Co2PdNi2 intermetallic (I4mm, tetragonal) by DFT-LDA → near-Fermi-level density of states (DOS, window half-width ≈ 0.4 eV) 1.197 states/eV per atom, spin polarisation in the vicinity of the Fermi level -62.38 %, maximum local spin moment 1.716 μ_B
tantalum niobium sulfide (Ta3NbS8), As replacing S (As_S) (next to 1 Nb and 2 Ta) in a sheet, substitution level 1/24 by DFT (PBEsol) → near-Fermi-level density of states (DOS, window half-width ≈ 0.4 eV) 0.594 states/eV per atom
C15 ZrMo2 (Fd-3m), Ta substituting for Zr, 1 in 8 by revTPSS → near-Fermi-level density of states (DOS, window half-width ≈ 0.4 eV) 0.609 states/eV per atom
antiperovskite Ti3TlC by DFT (PBEsol) → near-Fermi-level density of states (DOS, window half-width ≈ 0.4 eV) 0.769 states/eV per atom
titanium selenide (TiSe2), Bi replacing Ti (Bi_Ti) in a sheet, doped with 25% bismuth by PBEsol+SOC (remark: doubtful) → near-Fermi-level density of states (DOS, window half-width ≈ 0.4 eV) 0.368 states/eV per atom
hafnium zirconium silicide (Hf7ZrSi8) (C2, monoclinic) by DFT (PBE) → near-Fermi-level density of states (DOS, window half-width ≈ 0.4 eV) 0.315 states/eV per atom, formation energy referenced to the Cmcm phases of ZrSi and HfSi 0.123 meV per atom
NbVS2Se2, nanosheet by RPBE → near-Fermi-level density of states (DOS, window half-width ≈ 0.4 eV) 0.552 states/eV per atom, spin polarisation in the vicinity of the Fermi level 27.37 %, maximum local spin moment 1.192 μ_B
hafnium titanium nitride (HfTiN2) (P4/mmm, tetragonal), Zr replacing Ti (Zr_Ti), doped with 25% zirconium by DFT (PBEsol) → near-Fermi-level density of states (DOS, window half-width ≈ 0.4 eV) 0.395 states/eV per atom
WGeSi (I4mm, tetragonal), neutral Si-on-Ge antisite (Si_Ge), 27 atoms per supercell by AM05 → near-Fermi-level density of states (DOS, window half-width ≈ 0.4 eV) 0.187 states/eV per atom
niobium tungsten molybdenum sulfide (NbWMo2S8) (Pmm2, orthorhombic), vanadium replacing Mo (site 1 of 2), substitution level 1/4 by rev-vdW-DF2 (remark: doubtful) → near-Fermi-level density of states (DOS, window half-width ≈ 0.4 eV) 0.314 states/eV per atom
SnGe (F-43m) by DFT-LDA → near-Fermi-level density of states (DOS, window half-width ≈ 0.4 eV) 0.098 states/eV per atom
TaNb2C3 (P-3m1) by DFT (PBE) → near-Fermi-level density of states (DOS, window half-width ≈ 0.4 eV) 0.347 states/eV per atom
titanium molybdenum sulfide (TiMoS4) (P-6m2, hexagonal) by GFN1-xTB (tight binding) (remark: doubtful: it relaxed to a cell whose proportions differ from the given one's by over 8%) → near-Fermi-level density of states (DOS, window half-width ≈ 0.4 eV) 0.438 states/eV per atom
titanium tin telluride (TiSnTe4) (P3m1, trigonal) by r2SCAN+rVV10 → near-Fermi-level density of states (DOS, window half-width ≈ 0.4 eV) 0.511 states/eV per atom
LiCo2 intermetallic (P63/mmc, hexagonal), neutral Li-on-Co antisite (Li_Co) (site 1 of 2), 36 atoms per supercell by r2SCAN meta-GGA → near-Fermi-level density of states (DOS, window half-width ≈ 0.4 eV) 0.632 states/eV per atom, spin polarisation in the vicinity of the Fermi level -61.79 %, total spin moment per cell 38.21 μ_B, maximum local spin moment 1.985 μ_B
magnesium copper zirconium carbide (MgCu2ZrC2) (P4/mmm, tetragonal) by SCAN → near-Fermi-level density of states (DOS, window half-width ≈ 0.4 eV) 0.439 states/eV per atom
Hf4Nb2C3N3 (Pm, monoclinic), neutral N monovacancy (V_N) (site 1 of 3), 24 atoms per supercell by DFT (PBE) → near-Fermi-level density of states (DOS, window half-width ≈ 0.4 eV) 0.285 states/eV per atom
alpha-Sr2VO4 by DFT (PBEsol) → near-Fermi-level density of states (DOS, window half-width ≈ 0.4 eV) 0.295 states/eV per atom, spin polarisation in the vicinity of the Fermi level 70.39 %, maximum local spin moment 0.595 μ_B
vanadium cobalt nickel silicide (VCoNiSi3) (R3m, rhombohedral) by r2SCAN meta-GGA → near-Fermi-level density of states (DOS, window half-width ≈ 0.4 eV) 0.492 states/eV per atom
cubic Laves phase YAl2, La replacing Y (La_Y), substitution level 1/8 by r2SCAN meta-GGA (remark: doubtful) → near-Fermi-level density of states (DOS, window half-width ≈ 0.4 eV) 0.462 states/eV per atom
Ti3Nb2CN4 (Cm), neutral N vacancy (site 4 of 4), 30-atom cell by r2SCAN meta-GGA → near-Fermi-level density of states (DOS, window half-width ≈ 0.4 eV) 0.386 states/eV per atom
CrVSe2Te2 (P-6m2, hexagonal) by rev-vdW-DF2 → near-Fermi-level density of states (DOS, window half-width ≈ 0.4 eV) 0.658 states/eV per atom, spin polarisation in the vicinity of the Fermi level -7.38 %, maximum local spin moment 0.780 μ_B
calcium copper phosphide (CaCuP) (P63/mmc, hexagonal), Pd replacing Cu (Pd_Cu), substitution level 1/8 by vdW-DF2 (remark: doubtful: the average over energy may be far from the value at the Fermi level itself, and can even change the other way) → near-Fermi-level density of states (DOS, window half-width ≈ 0.4 eV) 0.127 states/eV per atom
calcium cobalt arsenide (CaCo2As2) (I4/mmm, tetragonal), Cu replacing Co (Cu_Co), substitution level 1/10 by DFT (PBEsol) → near-Fermi-level density of states (DOS, window half-width ≈ 0.4 eV) 0.662 states/eV per atom, spin polarisation in the vicinity of the Fermi level -1.63 %, total spin moment per cell 5.316 μ_B, maximum local spin moment 0.607 μ_B